Computed values

At the PBE+rVV10L level, TaW2 in Fmmm (under -1.2% of biaxial strain in the (001) plane ({110} on the underlying cubic axes)) shows a density of states within about 0.4 eV of the Fermi level of 0.484 states/eV per atom.

According to PET-OMat-S (machine-learned potential), a neutral S vacancy (4-fold site) in Li6SiWS8 in P-42m (32-atom cell, from the pure elements) has a formation energy of 1.6 eV.